First-principles data

HISS gives TiCu2Al [Fm-3m] (+1% (110) biaxial strain) a theoretical energy gap of 0.00 eV. DFT-r2SCAN gives Lu2ZrP3 [I4/mmm] a DOS within ~0.4 eV of E_F of 0.250 states/eV per atom and a frequency of the highest optical mode at Γ in the computed cell of 324.6 cm-1. DFT-PBEsol gives AlGaSe5 [I-4] (under an applied pressure of 2 GPa) a volume per atom of 22.3 Å³/atom. LC-ωPBE gives Ba2LaNbO6 [C2/m] (+2% uniaxial deformation along [100], cell otherwise fixed) a theoretical energy gap of 10.07 eV. DFT-r2SCAN gives Ag2CdGeSe2Te2 [Fmm2] (remark: without LO-TO splitting) an ω_max(Γ) of 242 cm-1. r2SCAN0 gives CdPbSTe [Pmm2] a volume per atom of 30.1 Å³/atom. MACE-MPA-0 (machine-learned potential) predicts that NbTi2SiC4 [P3m1] has a lowest q = 0 optical phonon frequency ν_opt (minus sign if imaginary) of 78.69 cm-1. DFT-HSE06 predicts that PdFeOTe [P4/nmm] (-1.5% uniaxial deformation along [110], cell otherwise fixed) (remark: doubtful: it relaxed to a cell whose proportions differ from the given one's by over 8%) has a magnetic moment of 1.12 μ_B/atom. DFT-HSE06 predicts that BaCa2PBi [P4mm] (remark: doubtful) has a direction-averaged hole mass m_h (harmonic mean) of 0.807 m_0. DFT-PBEsol gives Nb5Hf [C2/m] (uniaxial strain ε = -1.5% along [100]) a volume per atom of 18.1 Å³/atom. DFT (LDA) gives MgZnTl2F6 [Fm-3m] a volume per atom of 12.9 Å³/atom. rev-vdW-DF2 gives Sn2S3Te [Pmn21] a volume per atom of 26.4 Å³/atom. DFT-HSE06 gives SiGe [P-6m2] (+1.2% shear strain between [0001] and [11-20]) a lowest q = 0 optical phonon frequency ν_opt (minus sign if imaginary) of 67.17 cm-1. DFT-PBEsol predicts that RbKNb2O6 [I4mm] has a volume per atom of 13.1 Å³/atom. vdW-DF3-opt2 predicts that KHTe [P21/m] has a volume per atom of 29.5 Å³/atom. PET-MAD-S 1.6 (machine-learned potential) predicts that ZrNbAlGa3 [R3m] has an isotropic shear modulus μ (Hill approximation) of 80.16 GPa, a Hill-averaged Young's modulus of 198.6 GPa, a frequency of the highest optical mode at Γ in the computed cell of 435.2 cm-1, a formation energy referenced to the F-43m phases of ZrNbAl4 and ZrNbGa4 of -17.44 meV/atom, a ν_VRH of 0.239 and a longitudinal sound velocity v_l (polycrystalline) of 5.682 km/s. DFT-HSE06 predicts that AgCd2GaTe4 [I-42m] (-0.5% biaxial strain in the (001) plane) has a lowest q = 0 optical phonon frequency ν_opt (minus sign if imaginary) of 35.16 cm-1. DFT-r2SCAN predicts that SnSe2O6 [P21/c] (-1.2% biaxial strain in the (100) plane) (remark: without LO-TO splitting) has an ω_max(Γ) of 893 cm-1. DFT-PBEsol predicts that Nb6TiPt [Pm-3] has an isotropic shear modulus μ (Hill approximation) of 78.26 GPa, a Hill-averaged Young's modulus of 207.1 GPa, a C11 of 327.4 GPa, a C12 of 129.0 GPa, a C44 of 66.74 GPa and a ν_VRH of 0.323. DFT-r2SCAN gives InGa5Sb6 [P3m1] (-3% biaxial strain in the (10-10) plane, other dimensions held) a strain energy E_s of 23.04 meV/atom and a mean in-plane stress σ_∥ (positive = tensile) of -4.386 GPa. AFQMC gives BeAlSiPN2 [Cc] a cohesion energy of 5.128 eV atom⁻¹. DFT-PBEsol predicts that Mg2Cd2Hg2TeS5 [C2] (+3% uniaxial strain along [010]) has a lowest q = 0 optical phonon frequency ν_opt (minus sign if imaginary) of 20.88 cm-1. DFT-r2SCAN predicts that LaInSe2 [R3m] (remark: without LO-TO splitting) has an ω_max(Γ) of 153 cm-1. DFT-PBEsol gives In3AlN3As [Cm] a formation energy per atom of -0.18 eV atom⁻¹.